DFT results

crystal  symmetry  theory  result  observed
KMnHS  Cc  r2SCAN+rVV10  maximum altermagnetic spin splitting 0.36 eV; mean altermagnetic spin-splitting energy ⟨ΔE⟩ 0.064 eV; energy of the lowest non-altermagnetic order relative to the lowest altermagnetic order 52.8 meV per magnetic atom  -
BaNiS2  P4/nmm  r2SCAN  density 4.82 g/cm3; cohesive energy 4.58 eV per atom  density = 4.94 g/cm³ (tetragonal, single crystal, directly measured density)
LiBeN  P21/c  r2SCAN+rVV10  shear modulus 71 GPa; Young's modulus 173 GPa  -
SrC6  P63/mmc  r2SCAN  density 3.32 g/cm3; energy above the convex hull of competing phases -20 meV atom⁻¹; cohesive energy 6.86 eV per atom; density of states at the Fermi level 0.23 per eV per atom  -